VPtO4 (space group I41md) by DFT (r2SCAN) (remark: not the ground state) => largest spin moment on one atom 0.872 μB